Q: What does HSE06 give for AlHg2AgSe4 (space group I-42m)?
A: The theoretical band gap E_g is 0.99 eV.